DFT results

Compound & System & Method & Remark & Result \\
\hline
fluorinated ($\bar{1}$11) face of monoclinic-phase HfO$_{2}$ carrying 18.3 fluorine atoms per square nanometer & O atom (bonded to H and C; donating an H bond to F, donating an H bond to O) of intact adsorbed hexafluoroacetylacetone (enol), at a coverage of 0.76/nm² & r²SCAN+rVV10 & the surface is metastable, as it has a lower form; a bond of the surface opens & d_O-H 0.99 angstrom; d_O-C 1.29 angstrom; H···F hydrogen-bond length (as donor) 1.71 angstrom; H···O hydrogen-bond length (as donor) 2.29 angstrom; Δz above the uppermost heavy atom of the adsorbate-free surface 1.2 angstrom \\
surface-hydroxylated (0001) α-Al$_{2}$O$_{3}$ (areal density of bridging OH = 15.3 nm⁻²) & surface O atom (bonded to H and 2 Al, and to Ti of the adsorbate; donating 2 H bonds to O; level with the adsorbate-free surface's top heavy atom; O-Al 1.89 to 2.00 Å, O-adsorbate Ti 2.12 Å) beside the adsorbed product of the step O-H* + TiCl4 → O-TiCl3* + HCl, at a coverage of 0.73/nm² & r²SCAN+rVV10 & the product may have lower forms & d_O-H 0.98 angstrom; H···O length of the shortest donated hydrogen bond 2.05 angstrom \\
α-cristobalite SiO$_{2}$(101) with 4.9 Q³ silanols/nm² & O atom (in C2H6GaO; bonded to H and Ga; accepting an H bond from O) of the adsorbed product of the step O-GaEt2* + H2O → O-GaEt(OH)* + C2H6 (earlier: GaEt3 binds at O-H and loses Et as C2H6), at a coverage of 0.61/nm² & r²SCAN+rVV10 & the product may have lower forms & d_O-H 0.96 angstrom; d_O-Ga 1.82 angstrom; H···A hydrogen-bond length (accepted from O) 1.64 angstrom; Δz above the uppermost heavy atom of the adsorbate-free surface 1.3 angstrom \\